Within DFT (r2SCAN), tetragonal ZrPt7Ge2 (I4/mmm, tetragonal) is found to have a formation energy of -0.7 eV per atom.

Within r2SCAN+D3(BJ), a two-dimensional structure of monoclinic Al3B5N5P3 (Cm, monoclinic) (2-layer slab) is found to have an energy of cleavage of 0.4 J/m².

A (010) surface slab of thallium fluoride (about 9 Å thick, with potassium in place of the outermost thallium) was studied in DFT (PBEsol), where its E_vac − E_CBM equals 1.2 eV.

Within DFT (PBEsol), a neutral H interstitial in CrCo2Zn2 (I4/mmm) (25-atom cell, from the pure elements) is found to have a formation enthalpy of 0.0 eV.

the tetragonal CaNiPN (100) surface (P4/nmm, tetragonal) (9.0 Å thin film) was studied in HSEsol (remark: doubtful: it includes the strain energy of another functional's geometry), where its specific surface energy equals 1.4 J/m².

Within DFT (PBEsol), a Li_Mg center in tetragonal MgRhZn (I4mm, tetragonal) (site fraction 1/9) is found to have a density of states N(E) averaged over approximately EF ± 0.4 eV of 0.292 states/eV per atom.

Within DFT (r2SCAN), a neutral Sc-on-Ru antisite in K2ScRuO6 (Fm-3m) (40-atom cell) is found to have a density of states N(E) averaged over approximately EF ± 0.4 eV of 0.507 states/eV per atom.

Within DFT (LDA), the orthorhombic Ti2Mo2CN (010) surface (Imm2, orthorhombic) (8.4 Å thin film) (remark: doubtful: it includes the strain energy of another functional's geometry) is found to have a specific surface energy of 2.4 J/m².

Within PBEsol+DMFT, rhombohedral MnRuIrGa (R3m, rhombohedral) is found to have a highest long-lived on-site d-electron moment in the paramagnetic (PM) phase of 3.228 μB and a largest instantaneous d-shell moment m_inst of 3.465 μB.

An I_Se center (next to 4 Hg) in trigonal ordered Hg0.375Zn0.625S0.625Se0.375 (P3m1, trigonal) (site fraction 1/9) was studied in DFT (r2SCAN), where its a-axis lattice constant equals 3.984 angstrom, its length of lattice vector c equals 27.16 angstrom, its doped-site bond distance d_avg, averaged over the 4 nearest neighbours equals 3.087 angstrom and its relative change in volume per atom equals 1.545 %.

A Si_C center in monoclinic TiNb2C2 (C2/c, monoclinic) (site fraction 1/12) was studied in hybrid DFT (HSE06), where its density of states N(E) averaged over approximately EF ± 0.4 eV equals 0.431 states/eV per atom.

monoclinic ordered GeSe0.625S0.375 (Cm, monoclinic) was studied in SevenNet-l3i5 (machine-learned potential) (remark: doubtful: it includes the strain energy of another functional's geometry), where its alloy formation enthalpy from the P3m1 parent compounds GeS and GeSe equals 0.085 meV per atom.

monoclinic InSbSTe2 (Pm, monoclinic) was studied in r2SCAN+D3(BJ)-ATM+SOC (remark: doubtful: it includes the strain energy of another functional's geometry), where its formation energy equals -0.3 eV per atom.

A Hf_Y center in tetragonal YSc2Al (P4/mmm, tetragonal) (site fraction 1/8) was studied in hybrid DFT (HSE06), where its density of states N(E) averaged over approximately EF ± 0.4 eV equals 1.009 states/eV per atom.

Within DFT (PBEsol), Yb substituting for Si (site 1 of 2) in keatite (SiO2) (P43212) (1 in 12) is found to have an a-axis lattice constant of 7.634 angstrom, a length of lattice vector c of 8.907 angstrom, a doped-site bond distance d_avg, averaged over the 4 nearest neighbours of 2.036 angstrom and a relative change in volume per atom of 1.212 %.

Within PBEsol+SOC, a Ru_Ge center in tetragonal germanium disulfide (P42/nmc, tetragonal) (site fraction 1/8) (remark: doubtful: the moment doesn't fit the electron count, so bands are partly filled on this k-mesh) is found to have a total spin moment ms of the cell of 0.891 μB, a maximum spin magnetic moment on a single atom of 0.392 μB and a magnitude of the largest atomic orbital magnetic moment of 0.003 μB.

A two-dimensional structure of monoclinic Sn3S4Se2 (C2/m, monoclinic) (1 monolayer) was studied in DFT (LDA) (remark: doubtful: it includes the strain energy of another functional's geometry), where its formation energy equals -0.4 eV per atom.

YTi3O6 (R3) was studied in hybrid DFT (HSE06), where its calculated band-gap energy equals 0.0 eV.

Within hybrid DFT (HSE06), a neutral Ru vacancy (site 1 of 2) in Ti4Ru2NiAl9 (P4mm) (32-atom cell, from the pure elements) (remark: doubtful: it includes the strain energy of another functional's geometry) is found to have a formation enthalpy of 1.9 eV.

A Ta_W center (next to 6 Ti and 8 W) in rhombohedral Ti2W5 (R-3m, rhombohedral) (Ta doping level: 5%) was studied in DFT (r2SCAN), where its a-axis lattice constant equals 4.493 angstrom, its length of lattice vector c equals 19.14 angstrom, its doped-site bond distance d_avg, averaged over the 14 nearest neighbours equals 2.941 angstrom and its relative change in volume per atom equals 0.600 %.

A neutral Ir vacancy in WMoIr3Co3 (P-6m2) (24-atom cell, from the pure elements) was studied in optB88-vdW (remark: doubtful: it includes the strain energy of another functional's geometry), where its formation enthalpy equals 2.2 eV.

A Vac_O× center (2-fold site) in orthorhombic zinc metavanadate (Amm2, orthorhombic) (36-atom supercell) was studied in DFT (LDA) (remark: doubtful: the moment doesn't fit the electron count, so bands are partly filled on this k-mesh), where its total spin moment ms of the cell equals 1.778 μB and its maximum spin magnetic moment on a single atom equals 1.202 μB.

A neutral Mg vacancy in SrCaMgPSb (Cmc21) (30-atom cell, from the pure elements) was studied in LAK (remark: doubtful: it includes the strain energy of another functional's geometry), where its formation enthalpy equals 2.7 eV.

Within EV93, a sheet of MnPt3O8 is found to have an ionization potential of 6.6 eV.